Computed values

Formula & System & Method & Remark & Marcus capture barrier (electron capture at charge 0) [eV] & Marcus capture barrier (hole capture at charge -1) [eV] \\
\hline
silicon & Ga–Al complex (GaSi–AlSi), net spin 0 μB at charge 0 and 1 μB at charge -1 & HISS & such barriers missed their lab check, and real ones can be far lower & 0.13 & 0.06 \\